DFT results

We ran SevenNet-l3i5 (machine-learned potential) on orthorhombic GaN₂Y in Pmc2₁ and found that its lowest zone-centre optic mode frequency (negative when imaginary) is 87.06 cm-1.